Simulation summary

a-InGaZnO4 cooled at a rate of 270 × 10¹² K/s, O atom (bonded to 1 In, 1 Ga and 2 Zn; 2.57 Å from the defect) at interstitial H (charge -1; as H on metal; nearest metals Zn at 1.7 Å, In at 1.8 Å, Ga at 3.0 Å, Zn at 3.0 Å and Ga at 3.5 Å)
functional: HSE06 on r2SCAN geometries
remark: such values missed their lab check; a learned potential made the glass; usually not the lowest form at this charge
¹⁷O QCC (C_Q): -3.20 MHz